Simulation summary

With DD-PBE0 on HSE06 geometries, we obtain for Ga on Si's site next to S on C's site in 4H-SiC (space group P63mc) (4H polytype, charge 0, spin 1/2, on the hexagonal site of C and the hexagonal site of Si, about C1 symmetry, nucleus: C with 4 Si at 1.84 to 1.89 Å, 1.84 Å from the atom with the most spin) (remark: may not be the lowest state of this charge; the cell is far too small for this state; sensitive to the k-mesh; rough, as it's sensitive to the k-mesh) a ¹³C Fermi contact term a of 41.1 MHz and a ¹³C anisotropic hyperfine parameter b (A∥ = a + 2b) of -0.57 MHz.